First-principles data

According to binary-encounter-Bethe (BEB) theory on Hartree-Fock orbitals with an ωB97M-V threshold, gaseous BCl2(OSiH3) (name: dichloro(siloxy)borane) (remark: not checked against measurements) has a total electron ionization cross section at 12 eV of 0.0481 Å², a total electron ionization cross section at 15 eV of 1.04 Å², a total electron ionization cross section at 20 eV of 3.84 Å², a total electron ionization cross section at 30 eV of 8.07 Å², a total electron ionization cross section at 50 eV of 11.6 Å² and a total electron ionization cross section at 70 eV of 12.3 Å².

According to binary-encounter-Bethe (BEB) theory on Hartree-Fock orbitals with an ωB97M-V threshold, gaseous ZnCl(OCH2CF3) (name: chloro(2,2,2-trifluoroethoxo)zinc) (remark: not checked against measurements) has a total electron ionization cross section at 12 eV of 0.121 Å², a total electron ionization cross section at 15 eV of 0.959 Å², a total electron ionization cross section at 20 eV of 2.85 Å², a total electron ionization cross section at 30 eV of 6.62 Å², a total electron ionization cross section at 50 eV of 10.7 Å² and a total electron ionization cross section at 70 eV of 12.3 Å².

At the binary-encounter-Bethe (BEB) theory on Hartree-Fock orbitals with an ωB97M-V threshold level, gaseous SiMe3Cl (name: chlorotrimethylsilane) (remark: not checked against measurements) shows a total electron ionization cross section at 12 eV of 0.369 Å², a total electron ionization cross section at 15 eV of 1.61 Å², a total electron ionization cross section at 20 eV of 5.22 Å², a total electron ionization cross section at 30 eV of 10.3 Å², a total electron ionization cross section at 50 eV of 14.3 Å² and a total electron ionization cross section at 70 eV of 15.0 Å².

According to binary-encounter-Bethe (BEB) theory on Hartree-Fock orbitals with an ωB97M-V threshold, gaseous BMe2F (name: fluorodimethylborane) (remark: not checked against measurements) has a total electron ionization cross section at 12 eV of 0.0712 Å², a total electron ionization cross section at 15 eV of 0.397 Å², a total electron ionization cross section at 20 eV of 2.04 Å², a total electron ionization cross section at 30 eV of 4.84 Å², a total electron ionization cross section at 50 eV of 7.41 Å² and a total electron ionization cross section at 70 eV of 8.14 Å².

According to binary-encounter-Bethe (BEB) theory on Hartree-Fock orbitals with an ωB97M-V threshold, gaseous HfCl4(py) (name: tetrachloro(pyridine)hafnium) (remark: not checked against measurements; Hartree-Fock's electronic state may differ from DFT's) has a total electron ionization cross section at 12 eV of 0.258 Å², a total electron ionization cross section at 15 eV of 2.97 Å², a total electron ionization cross section at 20 eV of 9.05 Å², a total electron ionization cross section at 30 eV of 17.6 Å², a total electron ionization cross section at 50 eV of 24.9 Å² and a total electron ionization cross section at 70 eV of 26.5 Å².

According to binary-encounter-Bethe (BEB) theory on Hartree-Fock orbitals with an ωB97M-V threshold, gaseous CF2ClI (name: chlorodifluoroiodomethane) (remark: not checked against measurements) has a total electron ionization cross section at 12 eV of 0.503 Å², a total electron ionization cross section at 15 eV of 1.74 Å², a total electron ionization cross section at 20 eV of 3.90 Å², a total electron ionization cross section at 30 eV of 7.11 Å², a total electron ionization cross section at 50 eV of 9.90 Å² and a total electron ionization cross section at 70 eV of 10.6 Å².

At the binary-encounter-Bethe (BEB) theory on Hartree-Fock orbitals with an ωB97M-V threshold level, gaseous BH2(OEt) (name: ethoxyborane) (remark: not checked against measurements) shows a total electron ionization cross section at 12 eV of 0.0836 Å², a total electron ionization cross section at 15 eV of 0.631 Å², a total electron ionization cross section at 20 eV of 2.42 Å², a total electron ionization cross section at 30 eV of 5.50 Å², a total electron ionization cross section at 50 eV of 8.23 Å² and a total electron ionization cross section at 70 eV of 8.96 Å².

At the binary-encounter-Bethe (BEB) theory on Hartree-Fock orbitals with an ωB97M-V threshold level, gaseous GeCl(OH)3 (name: chlorotrihydroxygermane) (remark: not checked against measurements) shows a total electron ionization cross section at 12 eV of 0.0132 Å², a total electron ionization cross section at 15 eV of 0.681 Å², a total electron ionization cross section at 20 eV of 2.72 Å², a total electron ionization cross section at 30 eV of 6.15 Å², a total electron ionization cross section at 50 eV of 9.36 Å² and a total electron ionization cross section at 70 eV of 10.4 Å².

At the binary-encounter-Bethe (BEB) theory on Hartree-Fock orbitals with an ωB97M-V threshold level, gaseous SnF4(C2H4) (name: (ethylene)tetrafluorotin) (remark: not checked against measurements) shows a total electron ionization cross section at 12 eV of 0.0137 Å², a total electron ionization cross section at 15 eV of 0.279 Å², a total electron ionization cross section at 20 eV of 1.50 Å², a total electron ionization cross section at 30 eV of 5.01 Å², a total electron ionization cross section at 50 eV of 8.74 Å² and a total electron ionization cross section at 70 eV of 10.2 Å².

At the binary-encounter-Bethe (BEB) theory on Hartree-Fock orbitals with an ωB97M-V threshold level, gaseous SO(OH)2 (name: sulfurous acid) (remark: not checked against measurements) shows a total electron ionization cross section at 12 eV of 0.0720 Å², a total electron ionization cross section at 15 eV of 0.379 Å², a total electron ionization cross section at 20 eV of 1.44 Å², a total electron ionization cross section at 30 eV of 3.70 Å², a total electron ionization cross section at 50 eV of 6.03 Å² and a total electron ionization cross section at 70 eV of 6.90 Å².

At the binary-encounter-Bethe (BEB) theory on Hartree-Fock orbitals with an ωB97M-V threshold level, gaseous FeOCl (name: chlorooxoiron) (remark: not checked against measurements; its ionization threshold is unsure; Hartree-Fock's electronic state may differ from DFT's; a ground state's spin is unsure) shows a total electron ionization cross section at 12 eV of 0.0375 Å², a total electron ionization cross section at 15 eV of 0.773 Å², a total electron ionization cross section at 20 eV of 2.31 Å², a total electron ionization cross section at 30 eV of 4.48 Å², a total electron ionization cross section at 50 eV of 6.47 Å² and a total electron ionization cross section at 70 eV of 7.06 Å².

According to binary-encounter-Bethe (BEB) theory on Hartree-Fock orbitals with an ωB97M-V threshold, gaseous ZrOBr2 (name: dibromooxozirconium) (remark: not checked against measurements; Hartree-Fock's electronic state may differ from DFT's) has a total electron ionization cross section at 12 eV of 0.186 Å², a total electron ionization cross section at 15 eV of 2.10 Å², a total electron ionization cross section at 20 eV of 5.43 Å², a total electron ionization cross section at 30 eV of 9.31 Å², a total electron ionization cross section at 50 eV of 12.2 Å² and a total electron ionization cross section at 70 eV of 12.7 Å².

According to binary-encounter-Bethe (BEB) theory on Hartree-Fock orbitals with an ωB97M-V threshold, gaseous BF (name: boron monofluoride) (remark: not checked against measurements) has a total electron ionization cross section at 12 eV of 0.0917 Å², a total electron ionization cross section at 15 eV of 0.426 Å², a total electron ionization cross section at 20 eV of 0.864 Å², a total electron ionization cross section at 30 eV of 1.68 Å², a total electron ionization cross section at 50 eV of 2.43 Å² and a total electron ionization cross section at 70 eV of 2.67 Å².

According to binary-encounter-Bethe (BEB) theory on Hartree-Fock orbitals with an ωB97M-V threshold, gaseous GeH(OMe)3 (name: trimethoxygermane) (remark: not checked against measurements) has a total electron ionization cross section at 12 eV of 0.161 Å², a total electron ionization cross section at 15 eV of 1.15 Å², a total electron ionization cross section at 20 eV of 3.99 Å², a total electron ionization cross section at 30 eV of 9.12 Å², a total electron ionization cross section at 50 eV of 13.9 Å² and a total electron ionization cross section at 70 eV of 15.3 Å².

According to binary-encounter-Bethe (BEB) theory on Hartree-Fock orbitals with an ωB97M-V threshold, gaseous OCH2CF3 (name: 2,2,2-trifluoroethoxyl radical) (remark: not checked against measurements) has a total electron ionization cross section at 12 eV of 0.0131 Å², a total electron ionization cross section at 15 eV of 0.123 Å², a total electron ionization cross section at 20 eV of 0.715 Å², a total electron ionization cross section at 30 eV of 2.90 Å², a total electron ionization cross section at 50 eV of 5.61 Å² and a total electron ionization cross section at 70 eV of 6.82 Å².

At the binary-encounter-Bethe (BEB) theory on Hartree-Fock orbitals with an ωB97M-V threshold level, gaseous Mo(CF3)Cl5 (name: pentachloro(trifluoromethyl)molybdenum) (remark: not checked against measurements; Hartree-Fock's electronic state may differ from DFT's) shows a total electron ionization cross section at 12 eV of 0.195 Å², a total electron ionization cross section at 15 eV of 1.68 Å², a total electron ionization cross section at 20 eV of 6.11 Å², a total electron ionization cross section at 30 eV of 13.2 Å², a total electron ionization cross section at 50 eV of 19.8 Å² and a total electron ionization cross section at 70 eV of 21.6 Å².

At the binary-encounter-Bethe (BEB) theory on Hartree-Fock orbitals with an ωB97M-V threshold level, gaseous FeOF2 (name: difluorooxoiron) (remark: not checked against measurements; its ionization threshold is unsure; Hartree-Fock's electronic state may differ from DFT's) shows a total electron ionization cross section at 12 eV of 0.00199 Å², a total electron ionization cross section at 15 eV of 0.0832 Å², a total electron ionization cross section at 20 eV of 0.655 Å², a total electron ionization cross section at 30 eV of 2.33 Å², a total electron ionization cross section at 50 eV of 4.27 Å² and a total electron ionization cross section at 70 eV of 5.15 Å².

According to binary-encounter-Bethe (BEB) theory on Hartree-Fock orbitals with an ωB97M-V threshold, gaseous BCl3(NH3) (name: amminetrichloroboron) (remark: not checked against measurements) has a total electron ionization cross section at 12 eV of 0.245 Å², a total electron ionization cross section at 15 eV of 1.95 Å², a total electron ionization cross section at 20 eV of 5.19 Å², a total electron ionization cross section at 30 eV of 9.68 Å², a total electron ionization cross section at 50 eV of 13.4 Å² and a total electron ionization cross section at 70 eV of 14.1 Å².

At the binary-encounter-Bethe (BEB) theory on Hartree-Fock orbitals with an ωB97M-V threshold level, gaseous ZrF(OH)3 (name: fluorotrihydroxozirconium) (remark: not checked against measurements; Hartree-Fock's electronic state may differ from DFT's) shows a total electron ionization cross section at 12 eV of 0.0298 Å², a total electron ionization cross section at 15 eV of 0.459 Å², a total electron ionization cross section at 20 eV of 2.12 Å², a total electron ionization cross section at 30 eV of 5.14 Å², a total electron ionization cross section at 50 eV of 8.14 Å² and a total electron ionization cross section at 70 eV of 9.36 Å².

At the binary-encounter-Bethe (BEB) theory on Hartree-Fock orbitals with an ωB97M-V threshold level, gaseous GeH3(NCO) (name: (isocyanato)germane) (remark: not checked against measurements) shows a total electron ionization cross section at 12 eV of 0.114 Å², a total electron ionization cross section at 15 eV of 0.761 Å², a total electron ionization cross section at 20 eV of 2.38 Å², a total electron ionization cross section at 30 eV of 5.13 Å², a total electron ionization cross section at 50 eV of 7.48 Å² and a total electron ionization cross section at 70 eV of 8.09 Å².

According to binary-encounter-Bethe (BEB) theory on Hartree-Fock orbitals with an ωB97M-V threshold, gaseous GaMeCl2 (name: dichloro(methyl)gallium) (remark: not checked against measurements) has a total electron ionization cross section at 12 eV of 0.0904 Å², a total electron ionization cross section at 15 eV of 1.27 Å², a total electron ionization cross section at 20 eV of 4.09 Å², a total electron ionization cross section at 30 eV of 7.86 Å², a total electron ionization cross section at 50 eV of 11.0 Å² and a total electron ionization cross section at 70 eV of 11.6 Å².

At the binary-encounter-Bethe (BEB) theory on Hartree-Fock orbitals with an ωB97M-V threshold level, gaseous SiCl3(NSi2H6) (name: trichloro(disilylamino)silane) (remark: not checked against measurements) shows a total electron ionization cross section at 12 eV of 0.225 Å², a total electron ionization cross section at 15 eV of 1.86 Å², a total electron ionization cross section at 20 eV of 6.83 Å², a total electron ionization cross section at 30 eV of 14.0 Å², a total electron ionization cross section at 50 eV of 19.5 Å² and a total electron ionization cross section at 70 eV of 20.5 Å².

At the binary-encounter-Bethe (BEB) theory on Hartree-Fock orbitals with an ωB97M-V threshold level, gaseous HfMeF3 (name: trifluoro(methyl)hafnium) (remark: not checked against measurements; Hartree-Fock's electronic state may differ from DFT's) shows a total electron ionization cross section at 12 eV of 0.104 Å², a total electron ionization cross section at 15 eV of 0.429 Å², a total electron ionization cross section at 20 eV of 1.73 Å², a total electron ionization cross section at 30 eV of 4.58 Å², a total electron ionization cross section at 50 eV of 7.37 Å² and a total electron ionization cross section at 70 eV of 8.46 Å².

According to binary-encounter-Bethe (BEB) theory on Hartree-Fock orbitals with an ωB97M-V threshold, gaseous GaCl3(thf) (name: trichloro(tetrahydrofuran)gallium) (remark: not checked against measurements) has a total electron ionization cross section at 12 eV of 0.132 Å², a total electron ionization cross section at 15 eV of 2.15 Å², a total electron ionization cross section at 20 eV of 6.92 Å², a total electron ionization cross section at 30 eV of 14.0 Å², a total electron ionization cross section at 50 eV of 20.3 Å² and a total electron ionization cross section at 70 eV of 21.9 Å².

At the binary-encounter-Bethe (BEB) theory on Hartree-Fock orbitals with an ωB97M-V threshold level, gaseous GeH3(SiH3) (name: (silyl)germane) (remark: not checked against measurements) shows a total electron ionization cross section at 12 eV of 0.280 Å², a total electron ionization cross section at 15 eV of 1.58 Å², a total electron ionization cross section at 20 eV of 4.01 Å², a total electron ionization cross section at 30 eV of 7.17 Å², a total electron ionization cross section at 50 eV of 9.01 Å² and a total electron ionization cross section at 70 eV of 9.00 Å².

According to binary-encounter-Bethe (BEB) theory on Hartree-Fock orbitals with an ωB97M-V threshold, gaseous MoF5(NHtBu) (name: (tert-butylamido)pentafluoromolybdenum) (remark: not checked against measurements; Hartree-Fock's electronic state may differ from DFT's) has a total electron ionization cross section at 12 eV of 0.132 Å², a total electron ionization cross section at 15 eV of 0.536 Å², a total electron ionization cross section at 20 eV of 3.07 Å², a total electron ionization cross section at 30 eV of 9.21 Å², a total electron ionization cross section at 50 eV of 15.7 Å² and a total electron ionization cross section at 70 eV of 18.1 Å².